Q: What does PBEsol on HSE06 geometries give for the N–Si complex (N_i–Si_Hf) in monoclinic HfO2 (space group P2_1/c, No. 14) (charge +2, spin 1/2, about C1 symmetry, nucleus: Hf with 7 O at 1.99 to 2.26 Å, 3.2 Å from the atom with the most spin) (remark: the isotropic part lacks core polarization)?
A: The isotropic ¹⁷⁷Hf hyperfine coupling a is 6.49 MHz and the axial ¹⁷⁷Hf hyperfine coupling b (A∥ = a + 2b) is 1.04 MHz.